Calculated properties

| Compound | System | Method | Remark | Result |
|---|---|---|---|---|
| α-cristobalite SiO2(101) surface with 4.9 Si-H groups per nm² | reaction Si-H* + aniline → Si-NHPh* + H2, surface cell area 1.63 nm² | r2SCAN+rVV10 | - | Bader charge of the reacting Si atom at the transition state 3.29 e; Bader charge of the reacting N atom at the transition state -1.43 e |
| amorphous Si3N4 with 4.3 NH2 and 4.3 NH per 100 Å² of surface | reaction Hf(NEtMe)4 → HfC12H32N4* (in which the surface's N-Si bond parts; Hf(NEtMe)4 = tetrakis(ethylmethylamido)hafnium), surface cell area 2.33 nm² | r2SCAN+rVV10 | one patch of a glass that a learned potential made; other bonds change too; the slab has a lower form | Bader charge of the reacting Si atom at the transition state 3.07 e |